Calculated properties

Within r2SCAN + transition-state theory with a kT/h prefactor, a Si dangling bond back-bonded to three Si atoms near the SiO2/Si(001) interface (0.7 Å into the Si from interface 2, total charge 0, reaction: Si-H + H2O → Si-OH + H2) (remark: one path at one site in one model; not checked against measurements) is found to have a log10 kf (kf in s⁻¹, ZPE-corrected) at 125 °C of -6.0, a log10 kf (kf in s⁻¹, ZPE-corrected) at 400 °C of 1.9, a log10 of the backward rate constant in s⁻¹, including ZPE correction, at 125 °C of -10.5 and a log10 of the backward rate constant in s⁻¹, including ZPE correction, at 400 °C of -0.7.

Within r2SCAN + transition-state theory with a kT/h prefactor, a silicon dangling bond backed by two Si and one Ge near the interface of SiO2 on Si0.5Ge0.5(001) biaxially strained to Si (0.8 Å into the Si0.5Ge0.5 from interface 2, total charge 0, reaction: Si-H + H′2 → Si-H′ + HH′) (remark: one path at one site in one model; the same calculation in HSE06 missed its lab check) is found to have a log10 kf (kf in s⁻¹, ZPE-corrected) at 125 °C of -16.3, a log10 kf (kf in s⁻¹, ZPE-corrected) at 400 °C of -4.1, a log10 of the backward rate constant in s⁻¹, including ZPE correction, at 125 °C of -11.1 and a log10 of the backward rate constant in s⁻¹, including ZPE correction, at 400 °C of -1.0.

Within r2SCAN + transition-state theory with a kT/h prefactor, a Ge dangling bond (backed by three O) near the interface of GeO2 on Ge(001) (3.7 Å into the amorphous GeO2 from interface 2, total charge 0, reaction: Ge-H + NH3 → Ge-NH2 + H2) (remark: one path at one site in one model; the bonds that change differ from those named; more than one step, with one saddle converged; not checked against measurements) is found to have a log10 kf (kf in s⁻¹, ZPE-corrected) at 125 °C of -2.1 and a log10 kf (kf in s⁻¹, ZPE-corrected) at 400 °C of 4.3.